Computed values

compound & space group & case & method & remark & result & experiment \\
\hline
BaAu2SnSeS3 & P1, no. 1 & - & r²SCAN & doubtful: it includes the strain energy of another functional's geometry & heat of formation -0.9 eV atom⁻¹ & - \\
CoAlSn & Pnma, no. 62 & with the lattice vectors of CoAlGe & optPBE-vdW & - & density of states within about 0.4 eV of the Fermi energy 0.497 states/eV per atom & - \\
Ag2PbSiO4 & I-4, no. 82 & - & GGA-PBEsol & - & atomic volume 14 Å^3/atom & - \\
Ag5Al6 & Immm & on the lattice of Ir5Al6 & GGA-PBEsol & - & B_0 204 GPa & - \\
Co3Ga2 & P4/mmm, no. 123 & - & MACE-MPA-0 (machine-learned potential) & - & C44 114.3 GPa; Poisson's ratio (Voigt–Reuss–Hill average) 0.322; longitudinal sound speed in the polycrystalline material 5.620 km/s; aggregate shear-wave velocity V_S 2.877 km/s; Debye temperature (elastic) 421.1 K & - \\
PdNiSi & P4/nmm, no. 129 & - & HSE & - & C33 361.1 GPa; C44 92.96 GPa; Poisson's ratio (Voigt–Reuss–Hill average) 0.323; longitudinal sound speed in the polycrystalline material 6.021 km/s; aggregate shear-wave velocity V_S 3.079 km/s; Debye temperature (elastic) 443.0 K & - \\
MnNi5Ga6 & Immm, no. 71 & -2% biaxial strain parallel to (001) & GGA-PBEsol & not the ground state & magnetization M 0.1 μB per atom & - \\
C8H2Cl4O4 & C2/m, no. 12 & 4.5 GPa & HSE06+D3 & - & cell length a 7.857 angstrom; b-axis length 10.75 angstrom; lattice constant c 5.120 angstrom; mass per unit volume 2.334 g/cm³; mean distance to the closest neighbouring atom 1.333 angstrom & - \\
V2Pt3 & Immm, no. 71 & 3 GPa & GGA-PBEsol & - & density of states within about 0.2 eV of the Fermi energy 0.805 states/eV per atom & - \\
chalcopyrite AgGaS2 & - & - & SCAN & - & E_onset (α = 10 μm⁻¹) 2.895 eV; R at 589 nm 22.46 %; index of refraction at 589 nm 2.792; absorption index k at 589 nm 0.155; index of refraction at 193 nm 2.562; absorption index k at 193 nm 1.574 & refractive index 2.32 (chalcopyrite) \\
La2Y4Li5Cu & I4/mmm & - & vdW-DF2 & - & calculated energy band gap 0.0 eV & - \\
ZrSnS2Se2 & P-3m1, no. 164 & - & PET-OMat-S+D3(BJ) (machine-learned potential) & - & Voigt–Reuss–Hill shear modulus 23.07 GPa; polycrystalline Young's modulus (Hill) 57.74 GPa; C11 121.4 GPa; C12 35.20 GPa; C13 13.49 GPa; C33 39.69 GPa & - \\
NaScAg2Cl6 & R3, no. 146 & 1.5 GPa & HSE & - & cell length a 6.751 angstrom; lattice constant c 17.83 angstrom; mass per unit volume 3.514 g/cm³; mean distance to the closest neighbouring atom 2.533 angstrom; minimum first-shell distance around Sc 2.482 angstrom; longest Sc bond length in the first coordination shell 2.491 angstrom & - \\
MgLa2CoC & P4/mmm, no. 123 & 4 GPa & HSE & - & density of states within about 0.2 eV of the Fermi energy 0.496 states/eV per atom & - \\
ordered LaNiSn0.5Si0.5N & P4mm, no. 99 & - & r²SCAN & - & C33 232.1 GPa; C44 73.07 GPa; Poisson's ratio (Voigt–Reuss–Hill average) 0.305; longitudinal sound speed in the polycrystalline material 5.345 km/s; aggregate shear-wave velocity V_S 2.830 km/s; Debye temperature (elastic) 368.6 K & - \\
MoCr8 & I4/mmm, no. 139 & - & DFT-LDA & doubtful: it includes the strain energy of another functional's geometry & heat of formation 0.1 eV atom⁻¹ & - \\